According to HSE06@PBE, CdInGaSe₄ (I4̄, tetragonal) ((110) biaxial strain, ε = -1.5%) has a calculated lowest direct bandgap of 1.899 eV. At the PBEsol level, a 2D form of ReMoO₆ (remark: doubtful) shows a WF of 6.08 eV. According to GFN1-xTB (tight binding), MoRu11 (R32) (+0.5% uniaxial strain along [1-100]) has a strain energy of 0.402 meV/atom and a σ_uniaxial (tensile > 0) of 1.555 GPa. At the PBE level, HgCd₂STe₂ (P3m1, trigonal) shows a wavenumber of the lowest-lying optical phonon at the Brillouin zone centre (negative if imaginary) of 21.02 cm⁻¹. At the PBEsol level, InAlO₃ (R32, rhombohedral) shows a volume per atom of 10.5 Å³ per atom. At the PBEsol level, MnZnO2 (P3m1) (no spin) shows a volume per atom of 11.0 Å³ per atom. According to HSE06, Cs₂MnTe₂ (Ibam, orthorhombic) (ε_[010] = -4.5%, uniaxial) has a magnetization M of 1.00 μB/atom. At the PBEsol level, Cs₂RbInF₆ (Fm3̄m, cubic) shows a polycrystalline shear modulus in the Voigt-Reuss-Hill approximation of 10.87 GPa, a Young's modulus (Voigt–Reuss–Hill average) of 29.40 GPa, a c11 of 71.66 GPa, a c12 of 14.11 GPa and a c44 of 4.87 GPa. According to PBE, Pb4SnSe5 (I4/mmm) (+2% biaxial strain in the (001) plane) (remark: doubtful: the gap is so narrow that the bands may be inverted) has a hole conductivity effective mass (directional harmonic mean) of 0.140 m₀. At the SevenNet-0 (machine-learned potential) level, GeSi₉ (R3m, rhombohedral) (ε_[11̄00] = +1%, uniaxial) shows a volume per atom of 20.8 Å³ per atom. At the r2SCAN level, SnSiO₄ (Pmma, orthorhombic) shows a m_e* of 0.55 m₀. At the LDA level, Sc₂S₂Se (P3̄m1, trigonal) shows a hole conductivity effective mass (directional harmonic mean) of 1.244 m₀. At the PBE+SOC level, B2 MgAu (Pm-3m) shows a calculated band gap E_g of 0.00 eV. According to LDA, SrSnO₂ (P2₁/m, monoclinic) has a calculated lowest direct bandgap of 1.770 eV. According to PBE, CoMnP (P6̄2m, hexagonal) (ε_[11̄00] = +1.5%, uniaxial) has a DOS within ~0.2 eV of E_F of 0.469 states/eV per atom, a spin polarization near the Fermi level of -46.62 % and a maximum local spin moment of 2.973 μ_B. At the WC level, TaMoC₂ (P4/mmm, tetragonal) shows a heat of formation of -0.29 eV/atom.